r²SCAN+rVV10 predicts that the (100) face of CdTe (Pa-3) has a surface energy of 0.4 J/m2.
DFT-r2SCAN gives the (11-3) face of Sc₅As₂Te₄ (P2/m) a surface energy of 0.6 J/m2.
r²SCAN, from the Fermi surface predicts that orthorhombic Ni₂Si has a mean plasma frequency of 4.38 eV. When Ni2Si (Pnma) is measured, the plasma energy is 2.4 eV (optical).
DFT-r2SCAN predicts that CaGeSeO₆ (P-6c2) has a calculated band gap of 3.5 eV.
Slack's formula on r²SCAN+U's elastic constants gives CrB₄O₆N (F-43m) a lattice thermal conductivity at 300 K by Slack's formula of 61.1 W/(m K).
DFT-r2SCAN gives BiIn₂S₄ (P4/nnc) a volume of 28 Å³/atom.
DFT-r2SCAN gives cubic double perovskite Ba₂ScTaO₆ a static dielectric constant of 38.
DFT-r2SCAN predicts that LiRu₇N₂ (R3m) has a shear modulus of 159 GPa and a Young's modulus of 399 GPa.
HSE06+D3 predicts that BaCu₂O₄ (Cmmm) has a magnetic moment of 0.0 μB/atom.
DFT-r2SCAN gives the (331) face of La₂Hf₂O₇ pyrochlore a surface energy of 1.3 J/m2.
DFT-r2SCAN gives the (110) surface of RuBeSi (I4mm) a work function of 4.5 eV.
DFT-HSE06 predicts that K₄Ca(CN₂)₃ (R-3m) (temperature: 300) has a lattice thermal conductivity along c at 300 K by the Boltzmann equation in HSE06 of 1.17 W/(m K).